| Formula | Space group | Method | Result |
|---|---|---|---|
| C₇H₇NO₃ | P-1 | r²SCAN+rVV10 | electron density of states mass 5.6 m_e; effective density of conduction states at 300 K 3.3e+20 per cm³; distance to the next conduction band 0.09 eV; hole mass 2.5 m_e; hole density of states mass 2.8 m_e; effective density of valence states at 300 K 1.2e+20 per cm³ |
| LiEu₂Al(CN₂)₄ | C2/c | DFT (r2SCAN) | electron density of states mass 0.75 m_e; effective density of conduction states at 300 K 1.6e+19 per cm³; distance to the next conduction band of its spin 0.74 eV; distance to the conduction bottom of the other spin 0.30 eV; hole mass 48 m_e; hole density of states mass 20 m_e |
| CsRb(SeH)2 | I4/m | r²SCAN+rVV10 | electron density of states mass 0.48 m_e; effective density of conduction states at 300 K 8.3e+18 per cm³; distance to the next conduction band 0.00 eV; hole mass 1.0 m_e; hole density of states mass 1.2 m_e; effective density of valence states at 300 K 3.4e+19 per cm³ |
| FrRb₂Br₃ | P-3m1 | r²SCAN+rVV10 | electron density of states mass 0.37 m_e; effective density of conduction states at 300 K 5.7e+18 per cm³; distance to the next conduction band 1.34 eV; hole mass 4.0 m_e; hole density of states mass 6.6 m_e; effective density of valence states at 300 K 4.3e+20 per cm³ |
| Sr₅TeSe₄ | I4/m | r²SCAN+rVV10 | electron density of states mass 0.87 m_e; effective density of conduction states at 300 K 2e+19 per cm³; distance to the next conduction band 0.55 eV; hole mass 0.80 m_e; hole density of states mass 1.6 m_e; effective density of valence states at 300 K 4.9e+19 per cm³ |
| MgSiAsP | Cc | DFT (r2SCAN) | electron density of states mass 0.36 m_e; effective density of conduction states at 300 K 5.3e+18 per cm³; distance to the next conduction band 1.06 eV; hole mass 0.47 m_e; hole density of states mass 0.46 m_e; effective density of valence states at 300 K 7.8e+18 per cm³ |
| C9H7N5 | P-1 | r²SCAN+rVV10 | electron density of states mass 3.4 m_e; effective density of conduction states at 300 K 1.6e+20 per cm³; distance to the next conduction band 0.00 eV; hole mass 4.4 m_e; hole density of states mass 6.9 m_e; effective density of valence states at 300 K 4.6e+20 per cm³ |
| RhSi₃As₂ | P1 | DFT (r2SCAN) | electron density of states mass 0.50 m_e; effective density of conduction states at 300 K 8.8e+18 per cm³; distance to the next conduction band 0.48 eV; hole mass 0.52 m_e; hole density of states mass 0.85 m_e; effective density of valence states at 300 K 2e+19 per cm³ |
| RbKNa₂Se₂ | P4mm | r²SCAN+rVV10 | electron density of states mass 0.27 m_e; effective density of conduction states at 300 K 3.5e+18 per cm³; distance to the next conduction band 1.45 eV; hole mass 2.0 m_e; hole density of states mass 4.5 m_e; effective density of valence states at 300 K 2.4e+20 per cm³ |
| In2O(TeO3)2 | C2/c | DFT (r2SCAN) | electron density of states mass 2.0 m_e; effective density of conduction states at 300 K 6.9e+19 per cm³; distance to the next conduction band 0.00 eV; hole mass 2.2 m_e; hole density of states mass 2.1 m_e; effective density of valence states at 300 K 7.9e+19 per cm³ |
| AlSnSbO₆ | P-31c | DFT (r2SCAN) | electron density of states mass 0.27 m_e; effective density of conduction states at 300 K 3.5e+18 per cm³; distance to the next conduction band 2.42 eV; hole mass 5.2 m_e; hole density of states mass 16 m_e; effective density of valence states at 300 K 1.6e+21 per cm³ |
| NaMg(SO4)F·2H2O | P21/m | DFT (r2SCAN) | electron density of states mass 0.53 m_e; effective density of conduction states at 300 K 9.6e+18 per cm³; distance to the next conduction band 2.75 eV; hole mass 11 m_e; hole density of states mass 9.0 m_e; effective density of valence states at 300 K 6.7e+20 per cm³ |
| RbKGeSeS₂ | C2/m | r²SCAN+rVV10 | electron density of states mass 1.1 m_e; effective density of conduction states at 300 K 3e+19 per cm³; distance to the next conduction band 0.80 eV; hole mass 2.0 m_e; hole density of states mass 2.4 m_e; effective density of valence states at 300 K 9.2e+19 per cm³ |
| SbSeCl | Pnma | r²SCAN+rVV10 | electron density of states mass 1.5 m_e; effective density of conduction states at 300 K 4.8e+19 per cm³; distance to the next conduction band 0.00 eV; hole mass 2.3 m_e; hole density of states mass 3.1 m_e; effective density of valence states at 300 K 1.3e+20 per cm³ |
| (C6H10N2)Br2 | P-1 | r²SCAN+rVV10 | electron density of states mass 3.6 m_e; effective density of conduction states at 300 K 1.7e+20 per cm³; distance to the next conduction band 0.21 eV; hole mass 4.3 m_e; hole density of states mass 7.2 m_e; effective density of valence states at 300 K 4.8e+20 per cm³ |
| C4H5BK2O7 | P212121 | r²SCAN+rVV10 | electron density of states mass 35 m_e; effective density of conduction states at 300 K 5.1e+21 per cm³; distance to the next conduction band 0.00 eV; hole mass 21 m_e; hole density of states mass 12 m_e; effective density of valence states at 300 K 1e+21 per cm³ |
| C₁₇H₁₄ClNO₂ | P-1 | r²SCAN+rVV10 | electron density of states mass 4.1 m_e; effective density of conduction states at 300 K 2e+20 per cm³; distance to the next conduction band 0.10 eV; hole mass 31 m_e; hole density of states mass 9.3 m_e; effective density of valence states at 300 K 7.1e+20 per cm³ |
| (NH4)2V(NH3)Cl5 | Pnma | r²SCAN+U+rVV10 | electron density of states mass 6.0 m_e; effective density of conduction states at 300 K 3.7e+20 per cm³; distance to the next conduction band of its spin 0.00 eV; hole density of states mass 17 m_e; effective density of valence states at 300 K 1.7e+21 per cm³; distance to the next valence band of its spin 0.00 eV |
| CePN₃ | Cmcm | DFT (r2SCAN) | electron density of states mass 12 m_e; effective density of conduction states at 300 K 1e+21 per cm³; distance to the next conduction band 0.00 eV; hole mass 1.8 m_e; hole density of states mass 2.4 m_e; effective density of valence states at 300 K 9.2e+19 per cm³ |
| AuScSnTe3 | P21/m | r²SCAN+rVV10 | electron density of states mass 0.91 m_e; effective density of conduction states at 300 K 2.2e+19 per cm³; distance to the next conduction band 0.44 eV; hole mass 0.29 m_e; hole density of states mass 1.2 m_e; effective density of valence states at 300 K 3.2e+19 per cm³ |
| Cs2Pu3O8(SeO3)2 | P-1 | DFT (r2SCAN) | electron density of states mass 14 m_e; effective density of conduction states at 300 K 1.3e+21 per cm³; distance to the next conduction band of its spin 0.16 eV; distance to the conduction bottom of the other spin 0.43 eV; hole mass 7.7 m_e; hole density of states mass 4.8 m_e |
| C₁₀H₉FN₂O₄ | P-1 | r²SCAN+rVV10 | electron density of states mass 12 m_e; effective density of conduction states at 300 K 1.1e+21 per cm³; distance to the next conduction band 0.00 eV; hole mass 6.1 m_e; hole density of states mass 5.4 m_e; effective density of valence states at 300 K 3.2e+20 per cm³ |
| ScInF₆ | R-3 | DFT (r2SCAN) | electron density of states mass 0.71 m_e; effective density of conduction states at 300 K 1.5e+19 per cm³; distance to the next conduction band 0.91 eV; hole mass 8.7 m_e; hole density of states mass 16 m_e; effective density of valence states at 300 K 1.6e+21 per cm³ |
| Ba₂Ca(BO₃)₂ | C2/m | DFT (r2SCAN) | electron density of states mass 0.87 m_e; effective density of conduction states at 300 K 2e+19 per cm³; distance to the next conduction band 0.74 eV; hole mass 3.4 m_e; hole density of states mass 5.0 m_e; effective density of valence states at 300 K 2.8e+20 per cm³ |